Computed values

Q: What does DFT (PBEsol) give for B2CSe (I-42d)?
A: The hole mass (harmonic mean over directions) is 0.347 m_e, the shear modulus (Hill average) is 183.8 GPa, the Young's modulus (Hill average) is 421.9 GPa, the elastic constant C11 is 403.7 GPa and the elastic constant C12 is 73.50 GPa.

Task: estimate the OFR2 result for YMgAl (P-62m).
Answer: density of states within about 0.2 eV of the Fermi level 0.565 states/eV per atom

Q: What does DFT (r2SCAN) give for InGa4AlN6 (P3m1) (remark: without LO-TO splitting)?
A: The top optical phonon is 784 cm-1.

Task: estimate the DFT (r2SCAN) result for Pd2CuAl (P4/mmm).
Answer: volume 13.6 Å³/atom

Q: What does DFT (r2SCAN) give for Na2PdF3Br (Amm2)?
A: The lowest optical phonon at the zone centre (negative if imaginary) is -55.38 cm⁻¹.

Q: What does PBEsol+SOC give for SrMn2Sb2 (P-3m1) (remark: not the ground state)?
A: The density of states within about 0.2 eV of the Fermi level is 1.205 states/eV per atom, the largest spin moment on one atom is 3.203 μB and the largest orbital moment on one atom, in size is 0.041 μB.

Q: What does DFT (PBEsol) give for PdAgO2 (Pmmm)?
A: The density of states within about 0.2 eV of the Fermi level is 0.420 states/eV per atom and the mean Fermi velocity is 3.334 10⁵ m/s.

Q: What does DFT (PBEsol) give for Y3Zn (P4/mmm) (remark: without LO-TO splitting)?
A: The top optical phonon is 147 cm-1.

Task: estimate the DFT (r2SCAN) result for BaNiBr6 (R-3m).
Answer: energy of formation -1.22 eV/atom

Task: estimate the hybrid DFT (HSE06) result for ordered Mo0.75W0.25C (Cm).
Answer: volume 11.0 Å³/atom

Task: estimate the LAK result for Sn2GeSi9 (P3m1) ([0001] axis strained by +2.4%, remaining dimensions unchanged).
Answer: density of states within about 0.4 eV of the Fermi level 0.097 states/eV per atom, energy relative to the unstrained cell 7.629 meV/atom and uniaxial stress, positive in tension 4.329 GPa

Task: estimate the DFT (PBEsol) result for Ba2NiCuAs2 (P-6m2) (remark: without LO-TO splitting).
Answer: top optical phonon 212 cm-1